## NaAgF6 [R-3], +2% uniaxial strain along [1-100]
hybrid DFT (HSE06) results
theoretical band-gap energy: 3.59 eV

## L12 ScIr3 [Pm-3m]
HSEsol results
theoretical band-gap energy: 0.00 eV

## CsK2Br3 [Immm]
rev-vdW-DF2 results
theoretical band-gap energy: 4.08 eV

## Ba2AlTaO6 [Fm-3m]
hybrid DFT (HSE06) results
theoretical band-gap energy: 5.23 eV

## aluminum vanadate (AlVO4) [F-43m], P = 6 GPa
hybrid DFT (HSE06) results
theoretical band-gap energy: 5.23 eV

## MgAu3 [I4/mmm], constrained to the TiAu3 lattice
HISS results
theoretical band-gap energy: 0.00 eV

## M-type lutetium tantalate, uniaxially strained by -1.5% along [001]
HISS results
theoretical band-gap energy: 6.55 eV

## BeCd3S2Te2 [Cm]
r²SCAN50 results
theoretical band-gap energy: 3.92 eV

## TiZnB [P-3m1]
hybrid DFT (HSE06) results
theoretical band-gap energy: 0.00 eV

## Cs3RbAg2Bi2 [Pm]
LC-ωPBE results
theoretical band-gap energy: 5.28 eV

## ordered Mg0.2Zn0.8Se [I-4m2], (001) plane strained biaxially by -4.5%
hybrid DFT (HSE06) results
theoretical band-gap energy: 2.62 eV

## rutile SnO2 [P42/mnm], -0.8% uniaxial strain along [110]
BEEF-vdW results
theoretical band-gap energy: 0.67 eV
experimental value: SnO2 (P42/mnm): band gap = 3.5 eV (n-type electrode)

## RhAlBr6 [C2]
HSE06+D3 results
theoretical band-gap energy: 3.03 eV

## Nb2Ti3Ir [R-3m]
LDA (VWN) results
theoretical band-gap energy: 0.00 eV

## InGa3AsBi3 [Amm2], +1% biaxial strain in the (001) plane
WC results
theoretical band-gap energy: 0.00 eV

## InGaPAs [P3m1], constrained to the InAlPAs lattice
DFT (LDA) results
theoretical band-gap energy: 0.25 eV